{"formula": "amorphous Ga-Zn oxide (Ga:Zn = 1:1)", "case": "Zn atom (neighbours O at 1.91, 2.00 and 2.12 Å; H at 1.58 Å; nearest metal Zn at 2.92 Å; 1.58 Å from the defect) at an O vacancy with one H 2.2 Å away (charge -1; as H on metal; the missing O was bonded to 1 Ga and 3 Zn; the metals nearest to the vacant site are Zn at 1.5 Å, Zn at 1.9 Å, Zn at 2.1 Å, Ga at 2.3 Å and Ga at 3.4 Å)", "xc": "HSE06 on r2SCAN geometries", "remark": "such values missed their lab check; a learned potential made the glass; the structure isn't a minimum in HSE06; metals trap two of the electrons", "QCC C_Q for Zn-67 [MHz]": 28.0, "quadrupolar asymmetry parameter ηQ": 0.79}
{"formula": "amorphous Ga-Zn-O with Ga:Zn = 1:5", "case": "Zn atom (bonded to 4 O; to 5 O without the defect; 2.70 Å from the defect) at an O vacancy holding two H (charge 0; as two H on metals; the missing O was bonded to 1 Ga and 3 Zn; nearest metals Ga at 1.8 Å, Zn at 2.0 Å, Zn at 2.7 Å, Zn at 2.8 Å and Zn at 3.1 Å)", "xc": "HSE06 on r2SCAN geometries", "remark": "such values missed their lab check; a learned potential made the glass", "QCC C_Q for Zn-67 [MHz]": 28.8}